Simulation summary

According to LAK, Ba2HfRuO6 (P4/mmm) (+1.6% biaxial strain in the (001) plane) (remark: not the ground state) has a density of states within about 0.2 eV of the Fermi energy of 0.248 states/eV per atom, a spin polarization near EF of -74.52 % and a maximum spin magnetic moment on a single atom of 1.601 μB.